DFT results

compound  system  theory  remark  result
glassy InGaZnO4  Zn atom (bonded to 4 O; 2.64 Å from the defect) at an O vacancy (charge +2; the missing O was bonded to 1 Ga and 2 Zn; nearest metals Zn at 2.6 Å, Zn at 2.8 Å, Zn at 2.9 Å, Ga at 2.9 Å and Ga at 3.5 Å)  HSE06 on r2SCAN geometries  such values missed their lab check; a learned potential made the glass  ⁶⁷Zn quadrupolar coupling constant C_Q 32.0 MHz
a-In-Zn-O (cation ratio In:Zn = 1:3)  Zn atom (neighbours O at 1.98, 2.06, 2.08 and 2.32 Å; H at 1.71 Å; nearest metal Zn at 2.82 Å; 1.71 Å from the defect) at interstitial H (charge -1; as H on metal; nearest metals Zn at 1.7 Å, Zn at 1.8 Å, In at 2.7 Å, Zn at 2.7 Å and Zn at 2.9 Å)  LAK on r2SCAN geometries  such values missed their lab check; a learned potential made the glass; usually not the lowest form at this charge  ⁶⁷Zn quadrupolar coupling constant C_Q -21.8 MHz; EFG tensor asymmetry 0.74